Computed values

| compound | space group | system | method | remark | calculated maximum gap around the Fermi energy [eV] | measured |
|---|---|---|---|---|---|---|
| beta-Ge3N4 | P63/m | neutral point defect N_{i}, 28 atoms per supercell | PBE | doubtful | 0.573 | - |
| montroydite (HgO) | Pnma | neutral point defect Va_{Hg}, 32 atoms per supercell | HSE06@PBE | doubtful | 1.622 | undoped HgO (Pnma): band gap 2.21 eV (300 K) |